DFT (r2SCAN) predicts that CuMnO(SO₄) [C2/m] has a density of 4.20 g/cm³, an energy above competing phases of 73 meV/atom and a cohesive energy of 4.45 eV/atom.

DFT-PBE gives alpha-chromia a largest atomic moment of 2.22 μB, a magnetisation of 0.00 T and a lead of parallel spins over the best other order of -124 meV per magnetic atom. In experiments on Cr2O3 (R-3c), the ordered moment is 2.8 μB (corundum, for Cr, neutron diffraction).

DFT (r2SCAN) gives Hf₂ZrV₃Al₃ [R3̄m] a volume of 17.2 Å³/atom.

r²SCAN+rVV10 predicts that BiI3-type ferric chloride has an energy to give off Cl2 of 2.34 eV per molecule and a mass that the first step gives off as Cl2 of 21.9 %.

DFT (r2SCAN) predicts that Ca₃La₂Ag₅ [R3̄m] has a formation energy of -0.29 eV/atom.

DFT-PBE gives Mn4FeP3 [P6322] (no spin) a formation energy of -0.41 eV/atom.

DFT-PBE predicts that LiYAl₂ [Cmcm] has a calculated band gap of 0.00 eV.

DFT-PBE gives KMnBi [P4/nmm] a magnetic moment of 0.00 μB/atom.